Compound, Case, Theory, Remark, Quadrupole coupling C_Q of ¹⁷O [MHz]
amorphous InGaZnO4 of low density (5.24 g/cm³), "O atom (bonded to 2 In and 2 Zn; 3.19 Å from the defect) at an O vacancy holding one H (charge -1; as H on metal; the missing O was bonded to 2 In and 2 Zn; nearest metals Zn at 2.1 Å, In at 2.2 Å, In at 2.3 Å, Zn at 2.3 Å and Ga at 3.4 Å)", HSE06 on r2SCAN geometries, "such values missed their lab check; a learned potential made the glass; it may ionize in a larger cell; metals trap two of the electrons, and in HSE06 such forms are almost never as stable as charge +1; the sign means little, as η is near 1", -2.05